First-principles data

Ta₂V₂WCr intermetallic in P4mm, #99; rVV10 (remark: doubtful: it includes the strain energy of another functional's geometry); alloy formation enthalpy from the P4/mmm parent compounds Ta₄WCr and V₄WCr: 19.93 meV/atom
TaV₇W₂Cr₂ intermetallic in I4mm, #107; rVV10 (remark: doubtful: it includes the strain energy of another functional's geometry); alloy formation enthalpy from the P4/mmm parent compounds Ta₄WCr and V₄WCr: 14.68 meV/atom